Computed values

crystal & system & method & remark & result \\
\hline
α-In2Se3 bilayer with outward-facing fourfold-coordinated sides along the AbBcA BaCcB → AbBcA CbAaC sliding path & +4% equibiaxial strain, bottom-up stacking notation, uppercase anions & rev-vdW-DF2 & not checked against measurements; rough, as the gap is nearly or fully closed; sensitive to the choice of valence shells & interlayer binding energy 17.88 meV/Å²; peak interlayer shear stress 423 MPa \\
a parallel bilayer of BN sliding from Ab Bc to Ab Ca stacking & at +2% biaxial strain, sites lettered from the bottom, anions in capitals & rev-vdW-DF2 & not checked against measurements; sensitive to the choice of valence shells & interlayer binding energy 19.64 meV/Å²; sliding barrier 4.56 meV per unit cell; sliding barrier per area 0.804 meV/Å²; peak interlayer shear stress 271 MPa \\
a 4-layer stack of WSe2 in AbA BcB AbA BcB stacking & sites lettered from the bottom, anions in capitals & r2SCAN+rVV10 & not checked against measurements & interlayer binding energy (per interface) 21.81 meV/Å² \\